First-principles data

At the r2SCAN+rVV10 level, AlInN2 (space group #33) shows a formation energy per atom of -0.91 eV atom⁻¹.
According to HSE06+D3, AlTe (space group #160) has a formation energy per atom of -0.39 eV atom⁻¹.
According to DFT (r2SCAN), ZnTeO4 (space group #13) has a formation energy per atom of -1.25 eV atom⁻¹.
At the r2SCAN+rVV10 level, Sn2NiSb (space group #122) shows a formation energy per atom of 0.07 eV atom⁻¹.
At the HSE06+D3 level, K5SbSe4 (space group #36) shows a formation energy per atom of -1.07 eV atom⁻¹.
According to DFT (r2SCAN), CoMn2Sb (space group #129) has a formation energy per atom of -0.07 eV atom⁻¹.
According to DFT (r2SCAN), Zn19GeC20N40 (space group #1) has a formation energy per atom of -0.12 eV atom⁻¹.
According to DFT (r2SCAN), Nb2CrO3 (space group #123) has a formation energy per atom of -2.05 eV atom⁻¹.